DFT results

According to DFT (r2SCAN), Si on the Ga site (SiGa) (site 1 of 3) in Ga4Cu3Sr2Ge in P-4m2, no. 115 (12.5% Si) has a lattice constant a of 4.226 Å, a lattice constant c of 10.59 Å, a mean distance from the doped site to its 4 nearest neighbours of 2.430 Å and a change in volume per atom of -1.127 %.
At the r2SCAN+rVV10 level, a two-dimensional (2D) nanosheet of CuAsSe2 in Pnma, no. 62 (1 layer) shows an electron affinity of 4.5 eV.
At the DFT (PBEsol) level, a (110) thin film of MnSc2Mg2S6 (about 10 Å thick (on the ordered crystal's own axes)) shows a largest spin moment on one atom of 4.155 μB.
At the MS0 level, Ga on the Zn site (GaZn) (next to 6 La and 3 Mg) in ZnLaMg in P31m, no. 157 (1 in 9) shows a density of states within about 0.4 eV of the Fermi level of 0.803 states/eV per atom.
At the MS-B86bl level, a (11-20)-oriented surface of AlIn3Sb4 in P3m1, no. 156 (4.5 Å film) shows an electron affinity of 3.5 eV.
At the MACE-MPA-0 (machine-learned potential) level, Ge substituting for As in BaRu2AsP in I4mm (1 in 5) shows a substitution energy of 0.6 eV.
At the DFT (r2SCAN) level, Al on the Fe site (AlFe) in Ni7Co2Fe2Mn in P4/mmm, no. 123 (1 in 8) shows a density of states within about 0.4 eV of the Fermi level of 0.619 states/eV per atom, a spin polarisation near the Fermi level of -51.53 %, a net spin moment of the cell of 67.73 μB and a largest spin moment on one atom of 3.621 μB.
According to r2SCAN+D3(BJ), a neutral Y vacancy (VY) in ScY2MgC in P4/mmm, no. 123 (30-atom cell, from the pure elements) has a formation energy of 3.9 eV.